Gd2SiO5 (P21/c) by r2SCAN shifted to the HSE06 gap → absorption threshold for vertical transitions at α = 1 μm⁻¹ 6.68 eV, calculated absorption edge offset above Eg 0.18 eV, absorption threshold for vertical transitions at α = 10 μm⁻¹ 6.87 eV, direct optical absorption coefficient α at λ = 589 nm 0.00 per μm, maximum theoretical PV efficiency for a 0.5-micrometer-thick absorber (direct absorption only) 0.0 %
C8H20ClCrNO3 (No. 5) by r2SCAN+rVV10 shifted to the HSE06 gap → absorption threshold for vertical transitions at α = 1 μm⁻¹ 4.65 eV, calculated absorption edge offset above Eg 0.02 eV, absorption threshold for vertical transitions at α = 10 μm⁻¹ 4.66 eV, direct optical absorption coefficient α at λ = 589 nm 0.00 per μm, maximum theoretical PV efficiency for a 0.5-micrometer-thick absorber (direct absorption only) 0.0 %